a-SiO2 (4.1 OH/nm²), reaction O-[C3H9Si]* + LaCp3 → O-La(C5H5)2* + [C3H9Si]C5H5 (LaCp3 = tris(cyclopentadienyl)lanthanum) at a full inhibitor layer of (dimethylamino)trimethylsilane (bound by SiMe3(NMe2) + H* → SiC3H9* + C2H7N; 2.8 per nm²), 1.45 nm² surface unit cell by r²SCAN+rVV10 (remark: not checked against measurements; a higher saddle may lie on the way; from a constrained structure, not a true saddle; one patch of a glass that a learned potential made; the slab has a lower form; the true top may be higher) → saddle-point energy relative to the isolated reactants 1.62 eV